1. Fe5Co2 (Fmmm), Zn substituting for Co, 12.5% Zn: PBEsol density of states within about 0.4 eV of the Fermi level 0.960 states/eV per atom, spin polarisation near the Fermi level -21.80 %, net spin moment of the cell 60.54 μB, largest spin moment on one atom 2.579 μB